1. RhIr₂Fe in I4̄m2, #119: DFT (PBEsol) net magnetization 0.7 μB/atom
2. Pd₂SmLiP₂ in P3̄m1, #164, -1.2% uniaxial strain along [1-100]: BEEF-vdW net magnetization 0.9 μB/atom